{"compound": "PbHfO₄", "space_group": "Cmmm", "method": "r²SCAN", "net magnetic moment μ [μB per atom]": 0.00}